First-principles data

## CaBe2Ge2 [Cmme], Al substituting for Be (4-fold site), 1 in 12
revPBE results
near-Fermi-level density of states (DOS, window half-width ≈ 0.4 eV): 0.135 states/eV per atom

## TiTaSi2 [P-6m2], (11-20) surface, 5.8 Å film
DFT (PBEsol) results
surface energy γ: 2.09 J/m^2

## W2Co2BP [Pmn21], (010) surface, 5.8 Å film
DFT (PBEsol) results
surface energy γ: 3.03 J/m^2

## (010) GeSi₇ surface [Cmm2, orthorhombic], H-passivated thin film, t = 9.5 Å
HSE06@PBE results
electron affinity χ: 3.58 eV

## SrMg₂As₂ [P3̄m1, trigonal], In_Mg center, ε_biaxial = -3%, strain plane (0001) in the ordered-cell basis, In doping level 25%
DFT (r2SCAN) results
maximum local spin moment: 0.123 Bohr magnetons

## Ti₃Co₃SiGe₂ [P6̄, hexagonal]
DFT (PBE) results
cell volume per atom: 13.5 Å³/atom

## TaWSe4 [P-6m2]
rev-vdW-DF2 results
near-Fermi-level density of states (DOS, window half-width ≈ 0.4 eV): 0.372 states/eV per atom

## (110) zircon-type HfSiO₄ surface, 9.3 Å thin film
DFT (LDA) results
E_vac − E_VBM: 8.07 eV

## MgPbSSe [R3m], (11-20) surface, 8.1 Å film
revPBE results
remark: doubtful: it includes the strain energy of another functional's geometry
surface energy γ: 0.17 J/m^2

## (101̄0) Zr₃CN₂ surface [P3̄m1, trigonal], 5.6 Å thin film
DFT (LDA) results
remark: doubtful: it includes the strain energy of another functional's geometry
surface energy γ: 3.17 J/m^2

## B27 TiSi, neutral V_Ti center, supercell size: 32 atoms, chemical potential limit: Ti-rich
MACE-MPA-0 (machine-learned potential) results
formation energy: 3.01 eV

## Pt4SiGe3 [Pm]
DFT (PBEsol) results
average bond length from Si to its 8 closest atoms: 2.640 Å
average bond length from Ge to its 8 closest atoms: 2.681 Å

## (001) rock-salt BaO surface, 8.4 Å thin film
RPBE results
computed direct band gap: 1.910 eV
expt.: bulk BaO (NaCl type, Fm-3m): smallest direct gap 3.98 eV (single crystal, 2 K, direct gap at X point)

## RuCuAl₄ [R3̄m, rhombohedral], neutral Cu_Ru center, periodic cell with 24 atoms
DFT (PBE) results
near-Fermi-level density of states (DOS, window half-width ≈ 0.4 eV): 0.401 states/eV per atom

## (112̄0) MgCdSSe surface [R3m, rhombohedral], 4.2 Å thin film
WC results
electron affinity χ: 3.43 eV

## hexagonal FeGe [P6/mmm], (10-10) surface, 11.3 Å film
DFT (PBEsol) results
remark: doubtful
total magnetic moment per atom: 0.74 μB per atom